GGA-PBEsol run on HfTaNbC3 [P3m1] finished: calculated band gap = 0.00 eV
HSE run on Al₃As₂Sb [Imm2] finished: calculated band gap = 1.77 eV
GGA-PBE run on (001)-oriented La₂SO₆ surface [C2/c], 11.9 Å slab (remark: doubtful) finished: calculated band gap = 4.53 eV [observed: bulk La2SO6 (monoclinic, C2/c): band gap 5.3 eV]
PBE0@PBE run on (11-20)-oriented GaAl₂P₃ surface [P3m1], 5.8 Å slab finished: calculated band gap = 1.75 eV
GGA-PBEsol run on (110)-oriented Li₂IrGa surface [F-43m], 6.3 Å slab finished: calculated band gap = 0.00 eV
HSE06@PBE run on AlTaO4 [C2/m], (100) surface, 11.6 Å film finished: calculated band gap = 5.88 eV
HSE06@PBE run on PbSiC₂ [R3m] finished: calculated band gap = 1.33 eV
MS2 run on defect chalcopyrite CdAl₂Te₄ finished: calculated band gap = 2.17 eV
GGA-PBE run on YSc₂Al₃N₆ [Cm] finished: calculated band gap = 1.04 eV
r²SCAN run on (11-20)-oriented ordered In₀.₅Al₀.₅P₀.₅Sb₀.₅ surface [R3m], 6.5 Å slab finished: calculated band gap = 0.67 eV
HSE run on HfCl₄ [P2/c] finished: calculated band gap = 5.24 eV
HSE06@PBE run on Na2Ag2STe [P4mm] finished: calculated band gap = 0.97 eV